Calculations on Hf4Zr2GaBi2 (space group Amm2) with rev-vdW-DF2 (remark: doubtful: it includes the strain energy of another functional's geometry) yield an energy of mixing from Hf6GaBi2 and Zr6GaBi2 in the P-62m structure of -35.55 meV/atom.